Simulation summary

At the RPA@r2SCAN level, Hf4B3C in Pm-3m shows a HfC–HfB mixing energy (Fm-3m endmembers as reference) of 27.23 meV/atom.